Relaxed structures from a DFT study of the etch step (*O)ZrF3 + H2O(g) → *OH + ZrF3(OH)(g) (H2O breaking the last Zr-O back bond; once the site has reacted with 2 HF; Zr in place of the reacting Si atom; the site also has a dative bond to *OH) on α-cristobalite SiO2(101) with 4.9 single silanols per nm²

They can include metastable forms, forms that only their symmetry keeps from distorting, and reference structures, such as a clean host or a free molecule. Many lattices were held, and may come from another functional. Learned potentials proposed many of the starting structures, and made any amorphous part.

A slab (3 F, 19 H, 64 O, 31 Si and 1 Zr atoms), relaxed in r2SCAN+rVV10 with the first 40 atoms held:
118
Lattice="12.8567 0 0 -2.0524 12.6918 0 0 0 22.5" pbc="T T F"
H 7.08 2.814 6
H 3.353 5.987 6
H -0.375 9.16 6
H 8.755 12.333 6
H 1.73 0.184 6.474
H 10.859 3.357 6.474
H 7.132 6.53 6.474
H 3.405 9.703 6.474
O 5.86 1.102 7.332
O 2.133 4.275 7.332
O 11.262 7.448 7.332
O 7.535 10.621 7.332
Si 6.589 2.542 7.355
Si 2.862 5.715 7.355
Si -0.866 8.888 7.355
Si 8.264 12.061 7.355
Si 2.254 0.295 7.843
O 9.267 0.518 7.774
Si 11.383 3.467 7.843
O 5.539 3.691 7.774
Si 7.656 6.64 7.843
O 1.812 6.864 7.774
Si 3.929 9.813 7.843
O 10.941 10.037 7.774
O 0 2.816 7.898
O 9.129 5.989 7.898
O 5.402 9.162 7.898
O 1.675 12.335 7.898
Si 5.232 0.017 8.345
O 2.383 1.84 8.29
Si 1.505 3.19 8.345
O 11.512 5.013 8.29
Si 10.634 6.363 8.345
O 7.785 8.186 8.29
Si 6.907 9.536 8.345
O 4.058 11.358 8.29
O 7.806 2.577 8.414
O 4.078 5.75 8.414
O 0.351 8.923 8.414
O 9.481 12.096 8.414
Si 5.375 4.898 8.843
Si 9.105 1.712 8.858
O 10.406 2.668 8.868
O 6.685 5.841 8.869
Si 1.65 8.065 8.859
O 2.951 9.026 8.862
Si 10.779 11.238 8.852
O -0.769 12.191 8.864
O 5.234 0.643 9.834
O 1.576 3.876 9.804
O 10.633 6.994 9.829
O 6.988 10.168 9.817
O 5.152 4.328 10.34
O 10.581 10.683 10.349
O 8.884 1.101 10.355
O 1.476 7.499 10.36
H 5.552 12.027 10.905
O 0.188 2.226 11.226
Si 4.635 0.536 11.323
Si 0.925 3.661 11.26
Si 10.028 6.891 11.321
Si 6.322 10.02 11.282
O 9.162 5.528 11.446
O 5.512 8.621 11.364
O 5.288 11.27 11.446
O 3.554 1.704 11.586
O -0.113 4.85 11.581
O 9.072 8.149 11.618
O 2.009 11.783 11.656
H 6.589 1.493 11.833
Si 5.709 4.563 11.837
Si -1.692 10.917 11.845
Si 9.51 1.41 11.851
Si 2.002 7.698 11.887
O -0.212 10.283 11.933
O 10.986 0.782 11.976
O 9.652 3.022 11.984
O 7.167 3.857 11.968
O 3.482 7.072 12.057
O 5.856 6.113 12.24
O -1.525 12.489 12.187
O 5.948 0.915 12.276
Si 12.517 1.149 12.318
Si 8.699 4.273 12.333
O 2.125 9.256 12.283
O 2.09 3.716 12.393
O 11.249 6.883 12.376
Si 5.006 7.49 12.413
O 7.5 10.096 12.383
Si 1.263 10.605 12.514
Si -0.334 5.962 12.749
Si 3.376 2.819 12.764
O 4.723 3.746 12.85
Si 8.83 9.256 12.79
O 8.527 0.794 12.945
O 0.977 6.905 12.856
O 10.132 10.215 12.867
O -0.192 1.806 13.801
O 8.688 4.555 13.939
O 5.266 8.011 13.924
O -0.718 5.224 14.143
H 5.05 8.938 14.123
O 1.139 11.034 14.056
Zr 7.074 0.113 14.155
O 3.097 2.123 14.195
H 6.027 2.869 14.184
O 8.623 8.567 14.236
F 4.95 10.85 14.152
H 0.636 1.63 14.266
H -0.33 4.359 14.317
H 9.504 4.87 14.35
H 1.847 11.576 14.441
H 3.73 1.458 14.518
H 7.722 8.313 14.466
F 5.109 0.188 14.644
O 6.738 2.382 14.632
H 7.487 3.001 14.69
F 7.991 0.253 15.807

A slab (3 F, 19 H, 64 O, 31 Si and 1 Zr atoms), relaxed in r2SCAN+rVV10 with the first 40 atoms held:
118
Lattice="12.8567 0 0 -2.0524 12.6918 0 0 0 22.5" pbc="T T F"
H 7.08 2.814 6
H 3.353 5.987 6
H -0.375 9.16 6
H 8.755 12.333 6
H 1.73 0.184 6.474
H 10.859 3.357 6.474
H 7.132 6.53 6.474
H 3.405 9.703 6.474
O 5.86 1.102 7.332
O 2.133 4.275 7.332
O 11.262 7.448 7.332
O 7.535 10.621 7.332
Si 6.589 2.542 7.355
Si 2.862 5.715 7.355
Si -0.866 8.888 7.355
Si 8.264 12.061 7.355
Si 2.254 0.295 7.843
O 9.267 0.518 7.774
Si 11.383 3.467 7.843
O 5.539 3.691 7.774
Si 7.656 6.64 7.843
O 1.812 6.864 7.774
Si 3.929 9.813 7.843
O 10.941 10.037 7.774
O 0 2.816 7.898
O 9.129 5.989 7.898
O 5.402 9.162 7.898
O 1.675 12.335 7.898
Si 5.232 0.017 8.345
O 2.383 1.84 8.29
Si 1.505 3.19 8.345
O 11.512 5.013 8.29
Si 10.634 6.363 8.345
O 7.785 8.186 8.29
Si 6.907 9.536 8.345
O 4.058 11.358 8.29
O 7.806 2.577 8.414
O 4.078 5.75 8.414
O 0.351 8.923 8.414
O 9.481 12.096 8.414
Si 5.376 4.897 8.841
Si 9.104 1.711 8.853
O 10.405 2.668 8.866
O 6.682 5.847 8.866
Si 1.651 8.064 8.858
O 2.951 9.028 8.863
Si 10.781 11.239 8.852
O -0.768 12.192 8.864
O 5.239 0.647 9.826
O 1.591 3.873 9.806
O 10.625 6.975 9.837
O 6.93 10.181 9.826
O 8.89 1.068 10.333
O 5.174 4.307 10.328
O 1.482 7.494 10.358
O 10.592 10.685 10.352
H 5.613 12.086 10.99
O 0.192 2.219 11.201
Si 4.656 0.559 11.319
Si 0.932 3.651 11.258
Si 10.027 6.87 11.332
Si 6.349 10.031 11.326
O 5.499 8.666 11.427
O 9.136 5.526 11.477
O 3.569 1.721 11.567
O -0.104 4.845 11.571
O 9.088 8.143 11.627
O 5.399 11.36 11.599
O 2.073 11.788 11.668
Si 9.531 1.4 11.814
Si 5.713 4.557 11.831
Si -1.66 10.92 11.841
O 11.006 0.763 11.919
O 9.667 3.015 11.912
Si 2.018 7.691 11.88
O -0.17 10.307 11.913
O 7.158 3.817 11.987
O 3.498 7.061 12.046
H 6.411 1.761 12.122
O 5.895 6.118 12.172
O -1.504 12.491 12.193
O 5.954 0.917 12.286
Si 12.523 1.144 12.292
Si 8.698 4.234 12.328
O 2.148 9.251 12.268
O 2.065 3.682 12.421
O 11.253 6.861 12.381
Si 5.021 7.467 12.422
O 7.552 10.099 12.396
Si 1.305 10.609 12.507
Si -0.318 5.952 12.744
Si 3.388 2.823 12.763
O 4.683 3.8 12.822
O 0.987 6.903 12.849
Si 8.878 9.247 12.805
O 8.584 0.798 12.934
O 10.185 10.199 12.872
O -0.214 1.811 13.775
O 8.733 4.447 13.946
Zr 5.096 12.481 13.925
O 5.288 7.9 13.955
F 4.768 10.532 13.962
O -0.684 5.204 14.14
O 1.178 11.031 14.052
O 3.154 2.086 14.185
H 5.038 8.818 14.172
H 0.578 1.586 14.279
H -0.285 4.341 14.298
H 9.568 4.74 14.334
O 8.671 8.57 14.254
H 3.798 1.413 14.458
H 7.778 8.276 14.472
H 1.926 11.502 14.456
F 5.283 0.028 14.682
O 6.968 2.039 14.673
H 7.691 2.687 14.65
H 6.4 2.259 15.419
F 6.106 12.33 15.528

A slab (3 F, 19 H, 64 O, 31 Si and 1 Zr atoms), relaxed in r2SCAN+rVV10 with the first 40 atoms held:
118
Lattice="12.8567 0 0 -2.0524 12.6918 0 0 0 22.5" pbc="T T F"
H 7.08 2.814 6
H 3.353 5.987 6
H -0.375 9.16 6
H 8.755 12.333 6
H 1.73 0.184 6.474
H 10.859 3.357 6.474
H 7.132 6.53 6.474
H 3.405 9.703 6.474
O 5.86 1.102 7.332
O 2.133 4.275 7.332
O 11.262 7.448 7.332
O 7.535 10.621 7.332
Si 6.589 2.542 7.355
Si 2.862 5.715 7.355
Si -0.866 8.888 7.355
Si 8.264 12.061 7.355
Si 2.254 0.295 7.843
O 9.267 0.518 7.774
Si 11.383 3.467 7.843
O 5.539 3.691 7.774
Si 7.656 6.64 7.843
O 1.812 6.864 7.774
Si 3.929 9.813 7.843
O 10.941 10.037 7.774
O 0 2.816 7.898
O 9.129 5.989 7.898
O 5.402 9.162 7.898
O 1.675 12.335 7.898
Si 5.232 0.017 8.345
O 2.383 1.84 8.29
Si 1.505 3.19 8.345
O 11.512 5.013 8.29
Si 10.634 6.363 8.345
O 7.785 8.186 8.29
Si 6.907 9.536 8.345
O 4.058 11.358 8.29
O 7.806 2.577 8.414
O 4.078 5.75 8.414
O 0.351 8.923 8.414
O 9.481 12.096 8.414
Si 5.379 4.897 8.844
Si 10.776 11.236 8.846
Si 9.103 1.714 8.859
O 10.408 2.666 8.868
O 6.68 5.853 8.865
Si 1.649 8.065 8.855
O 2.953 9.027 8.865
O -0.771 12.188 8.867
O 5.282 0.629 9.839
O 1.569 3.827 9.831
O 10.69 7.023 9.813
O 6.887 10.186 9.821
O 5.203 4.311 10.339
O 1.475 7.486 10.348
O 10.536 10.647 10.326
O 8.88 1.119 10.356
H 5.451 11.916 11.12
O 9.271 5.375 11.242
Si 4.703 0.446 11.329
O 0.288 2.122 11.306
Si 0.99 3.573 11.319
Si 10.111 6.759 11.292
Si 6.46 9.953 11.357
O 5.699 8.552 11.528
O 2.084 11.669 11.549
O 3.616 1.599 11.62
O -0.059 4.73 11.694
O 9.103 7.944 11.704
O -0.133 10.206 11.692
O 11.016 0.666 11.845
Si 9.552 1.35 11.84
Si 5.799 4.498 11.832
Si -1.626 10.804 11.78
O 5.423 11.184 11.756
O 7.262 3.799 11.943
O 3.564 7.018 11.905
Si 2.072 7.641 11.85
O 9.73 2.941 12.109
H 6.491 1.525 12.192
O -1.512 12.358 12.205
O 5.996 0.701 12.338
Si 12.523 1.018 12.302
Si 8.797 4.239 12.29
O 5.932 6.038 12.275
O 2.19 9.19 12.294
O 7.774 10.111 12.265
O 2.187 3.614 12.417
O 11.311 6.743 12.364
Si 1.286 10.526 12.4
Si 5.044 7.389 12.458
Si 3.497 2.752 12.765
O 4.816 3.675 12.819
Si -0.234 5.901 12.812
O 1.08 6.839 12.836
Si 8.961 9.14 12.782
O 8.619 0.696 12.949
O 10.332 9.995 12.852
O -0.225 1.653 13.796
O 8.988 4.758 13.819
O 0.965 11.013 13.903
O 5.051 7.815 14.007
Zr 5.279 12.235 13.977
H 8.619 5.612 14.07
O 3.491 2.05 14.243
O 8.587 8.496 14.22
H 5.218 8.75 14.219
F 5.919 10.368 14.242
O -0.427 5.318 14.303
F 3.457 11.532 14.3
H 2.776 1.432 14.434
H 1.782 11.196 14.4
H 12.235 1.175 14.528
H 11.589 4.889 14.493
H 5.326 1.615 14.75
H 7.884 8.932 14.712
O 6.283 1.442 14.845
F 6.085 12.601 15.689
H 6.537 1.601 15.761

A slab (3 F, 19 H, 64 O, 31 Si and 1 Zr atoms), relaxed in r2SCAN+rVV10 with the first 40 atoms held:
118
Lattice="12.8567 0 0 -2.0524 12.6918 0 0 0 22.5" pbc="T T F"
H 7.08 2.814 6
H 3.353 5.987 6
H -0.375 9.16 6
H 8.755 12.333 6
H 1.73 0.184 6.474
H 10.859 3.357 6.474
H 7.132 6.53 6.474
H 3.405 9.703 6.474
O 5.86 1.102 7.332
O 2.133 4.275 7.332
O 11.262 7.448 7.332
O 7.535 10.621 7.332
Si 6.589 2.542 7.355
Si 2.862 5.715 7.355
Si -0.866 8.888 7.355
Si 8.264 12.061 7.355
Si 2.254 0.295 7.843
O 9.267 0.518 7.774
Si 11.383 3.467 7.843
O 5.539 3.691 7.774
Si 7.656 6.64 7.843
O 1.812 6.864 7.774
Si 3.929 9.813 7.843
O 10.941 10.037 7.774
O 0 2.816 7.898
O 9.129 5.989 7.898
O 5.402 9.162 7.898
O 1.675 12.335 7.898
Si 5.232 0.017 8.345
O 2.383 1.84 8.29
Si 1.505 3.19 8.345
O 11.512 5.013 8.29
Si 10.634 6.363 8.345
O 7.785 8.186 8.29
Si 6.907 9.536 8.345
O 4.058 11.358 8.29
O 7.806 2.577 8.414
O 4.078 5.75 8.414
O 0.351 8.923 8.414
O 9.481 12.096 8.414
Si 5.376 4.897 8.841
Si 9.104 1.711 8.853
O 10.405 2.668 8.865
O 6.683 5.846 8.866
Si 1.651 8.064 8.859
O 2.951 9.027 8.863
Si 10.781 11.239 8.852
O -0.768 12.192 8.864
O 5.237 0.648 9.826
O 1.59 3.873 9.806
O 10.627 6.973 9.837
O 6.934 10.18 9.826
O 8.89 1.07 10.335
O 5.174 4.312 10.33
O 1.478 7.495 10.358
O 10.594 10.684 10.352
H 5.606 12.086 10.983
O 0.188 2.222 11.201
Si 4.654 0.561 11.319
Si 0.929 3.654 11.257
Si 10.027 6.873 11.331
Si 6.347 10.034 11.325
O 5.497 8.667 11.425
O 9.136 5.529 11.48
O 3.568 1.723 11.569
O -0.106 4.849 11.568
O 9.091 8.149 11.617
O 5.396 11.359 11.593
O 2.07 11.79 11.67
Si 9.529 1.402 11.817
Si 5.712 4.562 11.834
Si -1.66 10.921 11.841
O 11.004 0.765 11.922
O 9.666 3.018 11.913
Si 2.017 7.691 11.879
O -0.171 10.307 11.919
O 7.158 3.821 11.988
O 3.497 7.059 12.04
H 6.406 1.766 12.121
O 5.895 6.122 12.181
O -1.505 12.493 12.189
O 5.953 0.921 12.284
Si 12.522 1.145 12.292
Si 8.698 4.237 12.328
O 2.15 9.251 12.267
O 2.062 3.685 12.421
O 11.252 6.864 12.382
Si 5.018 7.471 12.422
O 7.547 10.095 12.399
Si 1.305 10.608 12.509
Si -0.319 5.954 12.743
Si 3.386 2.827 12.763
O 4.681 3.803 12.823
O 0.987 6.904 12.849
Si 8.877 9.247 12.8
O 8.583 0.805 12.941
O 10.181 10.203 12.871
O -0.214 1.809 13.776
O 8.733 4.446 13.947
Zr 5.09 12.514 13.946
O 5.275 7.911 13.954
F 4.791 10.563 13.989
O -0.686 5.202 14.136
O 1.182 11.028 14.055
O 3.15 2.094 14.187
O 8.681 8.554 14.244
H 5.034 8.832 14.169
H 0.586 1.596 14.272
H -0.283 4.34 14.29
H 9.571 4.73 14.334
H 3.789 1.415 14.46
H 7.79 8.265 14.471
H 1.924 11.51 14.455
H 7.663 2.737 14.64
F 5.266 0.054 14.682
O 6.945 2.082 14.655
H 6.342 2.321 15.365
F 6.073 12.399 15.568

A slab (18 H, 63 O and 31 Si atoms), relaxed in r2SCAN+rVV10 with the first 40 atoms held:
112
Lattice="12.8567 0 0 -2.0524 12.6918 0 0 0 22.5" pbc="T T F"
H 7.08 2.814 6
H 3.353 5.987 6
H -0.375 9.16 6
H 8.755 12.333 6
H 1.73 0.184 6.474
H 10.859 3.357 6.474
H 7.132 6.53 6.474
H 3.405 9.703 6.474
O 5.86 1.102 7.332
O 2.133 4.275 7.332
O 11.262 7.448 7.332
O 7.535 10.621 7.332
Si 6.589 2.542 7.355
Si 2.862 5.715 7.355
Si -0.866 8.888 7.355
Si 8.264 12.061 7.355
Si 2.254 0.294 7.843
O 9.266 0.518 7.774
Si 11.383 3.467 7.843
O 5.539 3.691 7.774
Si 7.656 6.64 7.843
O 1.812 6.864 7.774
Si 3.929 9.813 7.843
O 10.942 10.037 7.774
O 0 2.816 7.898
O 9.129 5.989 7.898
O 5.402 9.162 7.898
O 1.675 12.335 7.898
Si 5.232 0.017 8.345
O 2.383 1.84 8.29
Si 1.505 3.19 8.345
O 11.512 5.013 8.29
Si 10.634 6.363 8.345
O 7.785 8.186 8.29
Si 6.907 9.536 8.345
O 4.058 11.358 8.29
O 7.806 2.577 8.414
O 4.078 5.75 8.414
O 0.351 8.923 8.414
O 9.48 12.096 8.414
Si 9.108 1.722 8.841
Si 1.649 8.066 8.85
O 10.408 2.676 8.867
Si 5.376 4.892 8.853
O 6.681 5.843 8.867
O 2.956 9.016 8.867
Si 10.782 11.238 8.851
O -0.774 12.195 8.864
O 5.293 0.645 9.84
O 1.528 3.854 9.812
O 10.642 7.002 9.827
O 6.913 10.143 9.841
O 8.936 1.131 10.34
O 5.169 4.3 10.343
O 1.413 7.499 10.342
O 10.599 10.666 10.349
Si 4.527 0.401 11.238
O 0.055 2.201 11.216
Si 0.848 3.615 11.248
O 1.748 11.646 11.181
O 9.119 5.438 11.286
Si 9.975 6.816 11.283
O 5.571 8.361 11.256
Si 6.254 9.835 11.288
O 3.42 1.575 11.455
O -0.169 4.818 11.58
O 9.011 8.063 11.611
O 5.081 10.882 11.675
Si 9.458 1.434 11.833
Si 5.644 4.423 11.887
Si 1.924 7.679 11.866
Si 11.087 10.902 11.876
O 3.393 7.033 12.02
H 5.386 11.753 11.965
O 9.585 3.006 12.14
O 7.134 3.823 12.075
O -0.315 10.251 12.128
O 10.886 0.778 12.18
O -1.621 12.477 12.208
O 2.061 9.239 12.279
Si 1.236 10.627 12.338
Si 12.451 1.153 12.368
O 2.015 3.622 12.371
Si 8.65 4.316 12.357
O 5.724 5.96 12.364
O 11.147 6.79 12.396
Si 4.935 7.363 12.367
O 7.419 9.956 12.406
O 5.502 0.461 12.542
H 6.402 0.82 12.515
Si 3.278 2.653 12.665
Si -0.395 5.922 12.75
O 8.303 0.694 12.753
O 4.615 3.557 12.791
O 0.887 6.906 12.837
Si 8.779 9.161 12.788
O 10.02 10.196 12.852
H 8.549 0.502 13.663
O -0.156 1.823 13.831
O 1.453 11.373 13.78
O 8.768 4.862 13.875
O 5.151 7.976 13.86
H 2.364 11.673 13.903
H 4.758 8.834 14.043
H 3.169 0.97 14.148
H 0.768 1.809 14.132
O 2.878 1.886 14.051
H 9.643 5.118 14.195
O -0.729 5.19 14.162
H -0.384 4.301 14.301
O 8.66 8.49 14.253
H 7.865 7.981 14.439

A slab (18 H, 63 O and 31 Si atoms), relaxed in r2SCAN+rVV10 with the first 40 atoms held:
112
Lattice="12.8567 0 0 -2.0524 12.6918 0 0 0 22.5" pbc="T T F"
H 7.08 2.814 6
H 3.353 5.987 6
H -0.375 9.16 6
H 8.755 12.333 6
H 1.73 0.184 6.474
H 10.859 3.357 6.474
H 7.132 6.53 6.474
H 3.405 9.703 6.474
O 5.86 1.102 7.332
O 2.133 4.275 7.332
O 11.262 7.448 7.332
O 7.535 10.621 7.332
Si 6.589 2.542 7.355
Si 2.862 5.715 7.355
Si -0.866 8.888 7.355
Si 8.264 12.061 7.355
Si 2.254 0.295 7.843
O 9.267 0.518 7.774
Si 11.383 3.467 7.843
O 5.539 3.691 7.774
Si 7.656 6.64 7.843
O 1.812 6.864 7.774
Si 3.929 9.813 7.843
O 10.941 10.037 7.774
O 0 2.816 7.898
O 9.129 5.989 7.898
O 5.402 9.162 7.898
O 1.675 12.335 7.898
Si 5.232 0.017 8.345
O 2.383 1.84 8.29
Si 1.505 3.19 8.345
O 11.512 5.013 8.29
Si 10.634 6.363 8.345
O 7.785 8.186 8.29
Si 6.907 9.536 8.345
O 4.058 11.358 8.29
O 7.806 2.577 8.414
O 4.078 5.75 8.414
O 0.351 8.923 8.414
O 9.481 12.096 8.414
Si 9.109 1.722 8.841
Si 10.779 11.238 8.845
O 10.408 2.678 8.866
Si 5.378 4.893 8.853
O 6.683 5.844 8.866
Si 1.648 8.067 8.85
O 2.955 9.017 8.867
O -0.772 12.19 8.866
O 5.283 0.623 9.846
O 1.542 3.848 9.815
O 10.651 7.001 9.827
O 6.918 10.154 9.836
O 8.95 1.129 10.341
O 5.183 4.31 10.348
O 1.413 7.508 10.347
O 10.554 10.656 10.332
O 0.11 2.158 11.21
O 5.596 8.369 11.247
Si 4.574 0.429 11.283
Si 0.874 3.587 11.253
O 9.152 5.411 11.278
Si 9.994 6.795 11.285
Si 6.274 9.846 11.289
O 1.796 11.674 11.329
O 3.451 1.595 11.47
O -0.166 4.772 11.587
O 9.019 8.029 11.627
O 5.1 10.879 11.695
Si 9.497 1.415 11.83
Si -1.756 10.856 11.839
Si 5.669 4.44 11.888
Si 1.939 7.659 11.869
O 3.416 7.024 11.989
O -0.301 10.174 11.989
H 5.38 11.745 12.024
O 9.614 2.986 12.149
O 7.156 3.824 12.072
O 10.93 0.758 12.156
O -1.584 12.423 12.203
O 2.061 9.207 12.334
Si 12.499 1.107 12.356
O 2.026 3.61 12.391
Si 8.678 4.297 12.354
O 5.758 5.979 12.363
O 11.172 6.767 12.393
Si 4.951 7.373 12.353
O 7.454 9.956 12.395
Si 1.217 10.587 12.368
O 5.583 0.581 12.536
H 6.49 0.913 12.474
Si 3.314 2.669 12.681
Si -0.378 5.886 12.747
O 8.357 0.671 12.758
O 4.633 3.598 12.801
O 0.915 6.859 12.835
Si 8.798 9.143 12.79
O 10.064 10.148 12.852
H 8.585 0.51 13.679
O -0.106 1.767 13.824
O 5.131 8.008 13.843
O 1.313 11.294 13.839
O 8.799 4.849 13.871
H 4.784 8.896 13.973
H 0.818 1.747 14.124
O 2.946 1.9 14.074
H 3.391 1.057 14.227
H 9.68 5.084 14.191
O -0.712 5.163 14.165
H -0.368 4.272 14.3
O 8.663 8.49 14.263
H 7.862 7.987 14.444
H 1.034 10.767 14.592

A slab (3 F, 17 H, 63 O, 31 Si and 1 Zr atoms), relaxed in r2SCAN+rVV10 with the first 40 atoms held:
115
Lattice="12.8567 0 0 -2.0524 12.6918 0 0 0 25" pbc="T T F"
H 7.08 2.814 6
H 3.353 5.987 6
H -0.375 9.16 6
H 8.755 12.333 6
H 1.73 0.184 6.474
H 10.859 3.357 6.474
H 7.132 6.53 6.474
H 3.405 9.703 6.474
O 5.86 1.102 7.332
O 2.133 4.275 7.332
O 11.262 7.448 7.332
O 7.535 10.621 7.332
Si 6.589 2.542 7.355
Si 2.862 5.715 7.355
Si -0.866 8.888 7.355
Si 8.264 12.061 7.355
Si 2.254 0.295 7.843
O 9.267 0.518 7.774
Si 11.383 3.467 7.843
O 5.539 3.691 7.774
Si 7.656 6.64 7.843
O 1.812 6.864 7.774
Si 3.929 9.813 7.843
O 10.941 10.037 7.774
O 0 2.816 7.898
O 9.129 5.989 7.898
O 5.402 9.162 7.898
O 1.675 12.335 7.898
Si 5.232 0.017 8.345
O 2.383 1.84 8.29
Si 1.505 3.19 8.345
O 11.512 5.013 8.29
Si 10.634 6.363 8.345
O 7.785 8.186 8.29
Si 6.907 9.536 8.345
O 4.058 11.358 8.29
O 7.806 2.577 8.414
O 4.078 5.75 8.414
O 0.351 8.923 8.414
O 9.481 12.096 8.414
Si 5.378 4.896 8.848
Si 9.105 1.715 8.857
O 10.407 2.668 8.865
O 6.678 5.853 8.864
Si 1.646 8.062 8.852
O 2.952 9.021 8.866
Si 10.781 11.238 8.853
O -0.768 12.19 8.864
O 5.258 0.625 9.848
O 1.566 3.869 9.803
O 10.652 7.023 9.816
O 6.93 10.158 9.838
O 8.903 1.097 10.347
O 5.19 4.318 10.344
O 1.422 7.466 10.332
O 10.578 10.684 10.352
H 5.586 11.993 11.033
O 0.157 2.179 11.182
Si 0.889 3.617 11.24
Si 4.584 0.465 11.305
O 9.099 5.493 11.259
Si 9.992 6.84 11.277
Si 6.338 9.913 11.314
O 5.437 8.583 11.361
O 1.913 11.693 11.466
O 3.533 1.659 11.569
O -0.163 4.791 11.562
O 9.055 8.102 11.621
O 5.419 11.262 11.653
Si 9.481 1.46 11.848
Si 5.702 4.535 11.867
Si 1.937 7.635 11.859
Si -1.729 10.91 11.863
O 10.94 0.794 12.033
O 9.65 3.06 11.985
O 3.414 6.996 12
O -0.258 10.27 12.002
O 7.162 3.864 12.066
O -1.577 12.478 12.221
Si 12.482 1.151 12.323
Si 8.703 4.329 12.316
O 5.814 6.096 12.256
O 2.081 9.192 12.252
O 5.793 0.66 12.426
H 6.251 1.518 12.392
O 2.043 3.662 12.378
O 11.17 6.777 12.38
Si 4.916 7.434 12.407
O 7.471 9.952 12.447
Si 1.26 10.566 12.454
Si 3.347 2.787 12.74
Si -0.388 5.887 12.739
O 4.674 3.711 12.812
O 0.906 6.858 12.83
Si 8.847 9.167 12.833
O 8.451 0.87 12.914
O 10.093 10.192 12.867
O -0.182 1.857 13.78
O 8.85 4.827 13.843
O 5.092 7.968 13.919
F 4.098 10.575 13.922
Zr 5.284 12.19 13.852
O 1.307 11.088 13.982
O -0.736 5.143 14.139
H 4.7 8.836 14.116
H 0.674 1.72 14.209
O 3.013 2.1 14.17
H 9.731 5.032 14.182
H -0.42 4.24 14.262
O 8.732 8.48 14.281
H 2.148 10.919 14.427
H 3.693 1.596 14.63
H 7.873 8.155 14.57
F 6.636 11.407 14.933
F 6.34 0.54 15.112

A slab (3 F, 19 H, 64 O, 31 Si and 1 Zr atoms), relaxed in r2SCAN+rVV10 with the first 40 atoms held:
118
Lattice="12.8567 0 0 -2.0524 12.6918 0 0 0 25" pbc="T T F"
H 7.08 2.814 6
H 3.353 5.987 6
H -0.375 9.16 6
H 8.755 12.333 6
H 1.73 0.184 6.474
H 10.859 3.357 6.474
H 7.132 6.53 6.474
H 3.405 9.703 6.474
O 5.86 1.102 7.332
O 2.133 4.275 7.332
O 11.262 7.448 7.332
O 7.535 10.621 7.332
Si 6.589 2.542 7.355
Si 2.862 5.715 7.355
Si -0.866 8.888 7.355
Si 8.264 12.061 7.355
Si 2.254 0.295 7.843
O 9.267 0.518 7.774
Si 11.383 3.467 7.843
O 5.539 3.691 7.774
Si 7.656 6.64 7.843
O 1.812 6.864 7.774
Si 3.929 9.813 7.843
O 10.941 10.037 7.774
O 0 2.816 7.898
O 9.129 5.989 7.898
O 5.402 9.162 7.898
O 1.675 12.335 7.898
Si 5.232 0.017 8.345
O 2.383 1.84 8.29
Si 1.505 3.19 8.345
O 11.512 5.013 8.29
Si 10.634 6.363 8.345
O 7.785 8.186 8.29
Si 6.907 9.536 8.345
O 4.058 11.358 8.29
O 7.806 2.577 8.414
O 4.078 5.75 8.414
O 0.351 8.923 8.414
O 9.481 12.096 8.414
Si 5.376 4.897 8.841
Si 9.104 1.711 8.853
O 10.405 2.668 8.866
O 6.682 5.846 8.866
Si 1.651 8.064 8.859
O 2.951 9.027 8.862
Si 10.781 11.239 8.852
O -0.768 12.191 8.864
O 5.238 0.648 9.827
O 1.588 3.874 9.805
O 10.622 6.975 9.837
O 6.929 10.18 9.826
O 8.892 1.069 10.334
O 5.175 4.307 10.328
O 1.483 7.495 10.359
O 10.588 10.684 10.351
H 5.611 12.091 10.986
O 0.176 2.227 11.197
Si 4.648 0.563 11.317
Si 0.921 3.657 11.254
Si 10.02 6.875 11.331
Si 6.341 10.034 11.325
O 5.486 8.671 11.425
O 9.124 5.534 11.475
O 3.562 1.728 11.561
O -0.11 4.855 11.564
O 9.084 8.152 11.621
O 5.395 11.364 11.594
O 2.061 11.793 11.664
Si 9.523 1.408 11.818
Si 5.708 4.56 11.833
Si -1.667 10.925 11.84
O 10.997 0.77 11.937
O 9.661 3.024 11.909
Si 2.012 7.696 11.885
O -0.18 10.31 11.917
O 7.153 3.822 11.998
H 6.4 1.763 12.129
O 3.49 7.066 12.06
O 5.889 6.123 12.169
O -1.511 12.498 12.182
O 5.941 0.92 12.291
Si 12.518 1.15 12.294
Si 8.694 4.242 12.33
O 2.14 9.257 12.271
O 2.053 3.684 12.42
O 11.242 6.863 12.384
Si 5.016 7.472 12.425
O 7.541 10.098 12.399
Si 1.295 10.614 12.508
Si -0.327 5.956 12.742
Si 3.379 2.828 12.758
O 4.672 3.806 12.82
Si 8.871 9.252 12.803
O 8.568 0.814 12.935
O 0.977 6.908 12.85
O 10.173 10.211 12.871
O -0.204 1.813 13.777
O 8.741 4.456 13.947
Zr 5.09 12.488 13.931
O 5.296 7.903 13.956
F 4.77 10.538 13.969
O -0.695 5.201 14.134
O 1.167 11.041 14.051
O 3.14 2.09 14.179
H 5.047 8.82 14.177
H 0.605 1.606 14.262
H -0.284 4.345 14.297
H 9.584 4.74 14.326
O 8.672 8.569 14.251
H 3.789 1.427 14.462
H 7.786 8.253 14.463
H 1.916 11.509 14.458
F 5.278 0.03 14.688
O 6.952 2.049 14.68
H 7.685 2.686 14.654
H 6.426 2.242 15.463
F 6.099 12.343 15.535
